First-principles data

LDA predicts that Sn4VS10 (space group P-3m1) has a calculated band gap Eg of 0.00 eV.

HSE06 predicts that Ti5Se4 (space group I4/m) has a calculated band gap Eg of 0.00 eV.

optB86b-vdW gives C2H8ClN5O (space group P-1) ([001] axis strained by -4.5%, remaining dimensions unchanged) a calculated band gap Eg of 4.30 eV.

PBEsol+SOC predicts that chalcopyrite MgGeAs2 (pressurized to 1 GPa) has a calculated band gap Eg of 0.75 eV.

HSE06 predicts that NpBr3 (space group P63/m) has a calculated band gap Eg of 3.28 eV.

evGW@r²SCAN gives ordered PbBeS1.5Se0.5 (space group R3m) a calculated band gap Eg of 1.37 eV.

HSE06 predicts that SnTl2I6 (space group Fm-3m) has a calculated band gap Eg of 0.59 eV.

LDA predicts that Ba4Cu (space group Fdd2) has a calculated band gap Eg of 0.00 eV.

PBEsol gives HfCrNi6 (space group Pmm2) (on the lattice of TaCrNi6) a calculated band gap Eg of 0.00 eV.

HSE06@PBE gives LuGaO3 (space group R3m) a calculated band gap Eg of 2.83 eV.

r²SCANh gives SrTe3 (space group P-421m) (pressurized to 0.5 GPa) a calculated band gap Eg of 1.29 eV.

PBEsol+SOC predicts that CoIrNi2Cu2 (space group C2/m) (on the lattice of CoIrPt2Cu2) has a calculated band gap Eg of 0.00 eV.

vdW-DF2 gives LaZrPd2Ge2 (space group P-3m1) a calculated band gap Eg of 0.00 eV.

TPSSh gives AgLaSeSO8 (space group P3m1) a calculated band gap Eg of 3.79 eV.

WC predicts that IrTi2WO8 (space group Cmm2) has a calculated band gap Eg of 0.00 eV.

DD-r²SCANH gives Zn5MgS4Se2 (space group P3m1) a calculated band gap Eg of 3.17 eV.